With DFT (PBEsol), we obtain for Ni4PdPt3 in P4mm a lowest q = 0 optical phonon frequency ν_opt (minus sign if imaginary) of 60.07 1/cm.
Calculations on C5H9NO3S in P1 (at 3 GPa) with r2SCAN+D3(BJ) yield a lowest q = 0 optical phonon frequency ν_opt (minus sign if imaginary) of 97.66 1/cm.
Calculations on La5P4S in Immm with r2SCAN meta-GGA yield a lowest q = 0 optical phonon frequency ν_opt (minus sign if imaginary) of 73.09 1/cm.
Calculations on a 2D slab of Ge2SeTe with PET-OMAD-S (machine-learned potential) yield a lowest q = 0 optical phonon frequency ν_opt (minus sign if imaginary) of 63.80 1/cm.
Calculations on Ca5Sc3 in Cmmm with DFT (PBEsol) yield a lowest q = 0 optical phonon frequency ν_opt (minus sign if imaginary) of 15.40 1/cm.
With PET-OMat-S (machine-learned potential), we obtain for Al5CuIrTi in P3m1 a lowest q = 0 optical phonon frequency ν_opt (minus sign if imaginary) of 85.75 1/cm.
Calculations on CS2 in P4_2/mnm with rVV10 yield a lowest q = 0 optical phonon frequency ν_opt (minus sign if imaginary) of 55.45 1/cm.
Calculations on BeSeTeZn in R3m with DFT (PBEsol) yield a lowest q = 0 optical phonon frequency ν_opt (minus sign if imaginary) of 60.85 1/cm.
Calculations on BeMg3TeS3 in Amm2 with PET-OMAD-S+D3(BJ) (machine-learned potential) yield a lowest q = 0 optical phonon frequency ν_opt (minus sign if imaginary) of 64.23 1/cm.
With HSE06 hybrid DFT, we obtain for GaHfMg2 in P4/mmm a lowest q = 0 optical phonon frequency ν_opt (minus sign if imaginary) of 138.0 1/cm.
With DFT (PBEsol), we obtain for H8Mn3P2O12 in P21/c (remark: not the ground state) a lowest q = 0 optical phonon frequency ν_opt (minus sign if imaginary) of 74.03 1/cm.
With PET-OMat-S (machine-learned potential), we obtain for MgPbSe2 in P4/mmm a lowest q = 0 optical phonon frequency ν_opt (minus sign if imaginary) of -53.62 1/cm.
With DFT (PBEsol), we obtain for AlCsTe2 in C2/c a lowest q = 0 optical phonon frequency ν_opt (minus sign if imaginary) of 23.84 1/cm.
With MACE-MPA-0 (machine-learned potential), we obtain for InN2V7 in P4/mmm a lowest q = 0 optical phonon frequency ν_opt (minus sign if imaginary) of 103.2 1/cm.
With MACE-MPA-0 (machine-learned potential), we obtain for AsInS2 in R-3m a lowest q = 0 optical phonon frequency ν_opt (minus sign if imaginary) of -95.60 1/cm.
Calculations on LaOS in Cmce (applied [100]–[001] shear of +1.2%) with DFT (PBEsol) yield a lowest q = 0 optical phonon frequency ν_opt (minus sign if imaginary) of 66.86 1/cm, an ε_∞ (isotropic average) of 6.072 and a direction-averaged n(0) of 2.464.
Calculations on Co5Ni in Cmmm with SevenNet-0 (machine-learned potential) yield a lowest q = 0 optical phonon frequency ν_opt (minus sign if imaginary) of 134.3 1/cm.
With WC, we obtain for CuGeLa in P-6m2 a lowest q = 0 optical phonon frequency ν_opt (minus sign if imaginary) of 92.15 1/cm.
Calculations on CuMgRuTa in F-43m with DFT (PBEsol) yield a lowest q = 0 optical phonon frequency ν_opt (minus sign if imaginary) of 148.8 1/cm.
Calculations on GeNi5Pb in P4/mmm with r2SCAN meta-GGA yield a lowest q = 0 optical phonon frequency ν_opt (minus sign if imaginary) of 91.13 1/cm.
With PET-OMat-S (machine-learned potential), we obtain for CuSn5Sb4 in I4/mmm a lowest q = 0 optical phonon frequency ν_opt (minus sign if imaginary) of 10.78 1/cm.
With DFT (PBEsol), we obtain for AuTi5 in P4/mmm a lowest q = 0 optical phonon frequency ν_opt (minus sign if imaginary) of 79.41 1/cm.
Calculations on Br4Np in I4_1/amd with SevenNet-0 (machine-learned potential) yield a lowest q = 0 optical phonon frequency ν_opt (minus sign if imaginary) of 17.59 1/cm.
With PET-OMAD-S (machine-learned potential), we obtain for Ga2Ge2Te7 in C2/m a lowest q = 0 optical phonon frequency ν_opt (minus sign if imaginary) of -33.83 1/cm.